Simulation summary

amorphous HfO$_2$ after 2.5 per nm² O-to-2 Cl replacements on the bare surface, recoil ejection of HfCl4 from the surface, E$_{kick}$ = 12.88 eV away from the surface along its normal, on HfCl$_4$ as a whole incl. bridging ligands, single run, 2 Hf-O and 4 Cl-Hf anchoring bonds, Hf 2.38 Å below the topmost atom, 1.19 nm² cell, 0 K by r2SCAN molecular dynamics (remark: may be off, as the trajectory didn't conserve energy well; a learned potential made the glass) → maximum slab-atom displacement d$_{max}$ as the HfCl$_4$ clears the surface 2.53 Å